Simulation summary

Ba$_{2}$HfPbO$_{6}$ (P4/mmm), biaxial ε$_{∥}$ = +1.5%, (001) plane | GGA-PBEsol (remark: doubtful) | hole eff. mass (directional harmonic avg.) 1.458 m_0
BaMg$_{2}$P$_{2}$ (P$\bar{3}$m1), biaxial ε$_{∥}$ = +1.5%, (0001) plane | optB88-vdW | hole eff. mass (directional harmonic avg.) 0.339 m_0 | energy difference ΔE with respect to the unstrained lattice 2.714 meV/atom | mean in-plane normal stress in the tension-positive convention 1.665 GPa
Sc$_{2}$TaNbO$_{8}$ (C2) | GGA-PBEsol (remark: doubtful) | hole eff. mass (directional harmonic avg.) 4.120 m_0
HgZn$_{7}$Te$_{8}$ (Pm) | GGA-PBEsol | hole eff. mass (directional harmonic avg.) 0.168 m_0
AgLaO$_{2}$ (R$\bar{3}$m), constrained to the KLaO$_{2}$ lattice | GGA-PBEsol | hole eff. mass (directional harmonic avg.) 0.973 m_0
cubic hafnium(IV) oxide, at 6 GPa | DFT-LDA | hole eff. mass (directional harmonic avg.) 0.710 m_0
InGaO$_{3}$ (Cm) | GGA-PBEsol | hole eff. mass (directional harmonic avg.) 1.737 m_0
ordered Ba0.5Sr0.5HfO3 (P4/mmm) | GGA-PBE (remark: doubtful) | hole eff. mass (directional harmonic avg.) 1.235 m_0
scandium orthoaluminate (R3c), +2% [1$\bar{1}$00] uniaxial strain, lateral dimensions fixed | SCAN | hole eff. mass (directional harmonic avg.) 1.062 m_0
Ba$_{3}$SrTa$_{2}$O$_{9}$ (P$\bar{3}$m1), biaxial ε$_{∥}$ = -1.6%, (11$\bar{2}$0) plane | r2SCAN meta-GGA (remark: doubtful) | hole eff. mass (directional harmonic avg.) 1.652 m_0
Mo$_{2}$SeTe$_{3}$ (P$\bar{6}$m2), biaxial ε$_{∥}$ = -1%, (0001) plane | rev-vdW-DF2 (remark: doubtful) | hole eff. mass (directional harmonic avg.) 1.744 m_0
Ge$_{5}$SiN$_{8}$ (R$\bar{3}$m), under biaxial strain of +3% in the (0001) plane, other dimensions fixed | GGA-PBE | hole eff. mass (directional harmonic avg.) 0.788 m_0 | mean in-plane normal stress in the tension-positive convention 15.07 GPa